Computed values

With r2SCAN meta-GGA, we obtain for orthorhombic Ba<sub>3</sub>CrF<sub>10</sub> (barium chromium fluoride) (No. 63) a net magnetic moment of 0.1 μB per atom.